{"compound": "Ge₂SSe", "system": "freestanding sheet, -1% biaxial strain in its plane", "method": "optB88-vdW", "electron affinity [eV]": 3.35}
{"compound": "Sn₃ZrS₈", "system": "freestanding sheet, +2.4% biaxial strain in its plane", "method": "HSE", "electron affinity [eV]": 5.74}
{"compound": "Sc₂Se₂Te", "system": "freestanding sheet", "method": "LDA", "electron affinity [eV]": 4.88}
{"compound": "InS", "system": "freestanding sheet, on the lattice of InSe", "method": "LDA", "electron affinity [eV]": 5.09}
{"compound": "As₆SSe₄Te₄", "system": "freestanding sheet", "method": "LDA", "remark": "doubtful", "electron affinity [eV]": 4.63}
{"compound": "As₂Se₃", "system": "freestanding sheet, on the lattice of As2S3", "method": "PBEsol+D3", "electron affinity [eV]": 3.83}
{"compound": "SnCl₂", "system": "freestanding sheet", "method": "SCAN", "electron affinity [eV]": 4.32}
{"compound": "Bi₄S₃Se₃", "system": "freestanding sheet", "method": "GGA-PBE", "electron affinity [eV]": 4.53}
{"compound": "Sn₃CdO₄", "system": "freestanding sheet, -1% uniaxial strain in its plane, at right angles to a shortest lattice vector", "method": "GGA-PBEsol", "remark": "doubtful", "electron affinity [eV]": 2.80}
{"compound": "ScInSb2S6", "system": "sheet", "method": "GGA-PBEsol", "remark": "doubtful", "electron affinity [eV]": 4.86}
{"compound": "WTe2", "system": "sheet", "method": "revPBE", "electron affinity [eV]": 3.58}
{"compound": "TiZrHfSe₆", "system": "freestanding sheet, +2.4% biaxial strain in its plane", "method": "GGA-PBE", "electron affinity [eV]": 5.31}